Calculated properties

Formula & Space group & Theory & Magnetic moment [μB per atom] \\
\hline
Ni5Pt2Cu2 & C2/m & DFT (r2SCAN) & 0.48 \\